DFT results

Crystal	Space group	System	Theory	Minimum optical phonon frequency ω_min at the Γ point (imaginary modes negative) [cm-1]
BaHBrCl	Pm	pressure: 2 GPa	HISS+SOC	51.44